Calculated properties

Compound & Space group & System & Functional & Result \\
\hline
ordered GaP₀.₆As₀.₄ & C2 & applied [010]–[001] shear of +2.25% & PET-OMat-S (machine-learned potential) & E(ε) − E(0) 1.870 meV atom⁻¹; σ_shear 1.245 GPa \\
Zn₂CdMgO₄ & Pm & - & PBEsol & electron effective mass 0.17 m0 \\